Calculated properties

Formula, Symmetry, Method, E_surf [J/m^2]
Ba1 In2 Se2(01-15) surface, "R-3m, No. 166", r²SCAN+rVV10, 0.3
Ca2 F2 Mg1 Si1(0001) surface, "P63/mmc, No. 194", DFT (r2SCAN), 0.7